{"compound": "monoclinic PbSnS2", "space_group": "P21/c", "system": "In_Pb, 1/8 substitution", "method": "rVV10", "substitutional energy [eV]": 0.6}
{"compound": "bcc Ta", "method": "mBEEF", "near-Fermi-level density of states (DOS, window half-width ≈ 0.4 eV) [states/eV per atom]": 1.327}